Calculations on Sr2Ti4O9F2 (space group C2/m) with r²SCAN yield a hole mass (at 5° from c) of 2.2 m_e, a hole mass (along b) of 6.3 m_e and a hole mass (at 5° from the normal to the bc plane) of 7.2 m_e.